First-principles data

[DFT-HSE06] aluminum nitride (AlN), Ni dopant on an Al site (Ni_Al), charge -1, spin 1, about Cs symmetry, nucleus: Al with 4 N at 1.84 to 1.91 Å, 3.09 Å from the atom with the most spin, mean of 2 alike (remark: the isotropic part lacks core polarization): isotropic ²⁷Al hyperfine coupling a = 5.32 MHz, axial ²⁷Al hyperfine coupling b (A∥ = a + 2b) = 0.70 MHz
[PBEsol on HSE06 geometries] α-Al2O3 (space group R-3c), Ga on Al's site next to a vacancy of Al, charge 0, spin 3/2, about C1 symmetry, nucleus: Al with 6 O at 1.82 to 1.98 Å, 4.69 Å from the atom with the most spin, mean of 2 alike (remark: a state with opposed spins is lower; the ground state is unsure; the isotropic part lacks core polarization): isotropic ²⁷Al hyperfine coupling a = -6.25 MHz, axial ²⁷Al hyperfine coupling b (A∥ = a + 2b) = 0.34 MHz